DFT (r2SCAN) gives a vacant Al site near the interface of SiO2 on both polar faces of Al0.25Ga0.75N (1.4 Å into the Al0.25Ga0.75N from interface 2 (N-face (000-1) Al0.25Ga0.75N against SiO2), site bonded to 4 N) (remark: one site in one model; shallow levels aren't counted; the defect moves or rebonds away from this site; includes a wider rearrangement of the stack) a stable charge with the Fermi level at the VBM of Al0.25Ga0.75N of 3 e and a stable charge with the Fermi level at the CBM of Al0.25Ga0.75N of -3 e.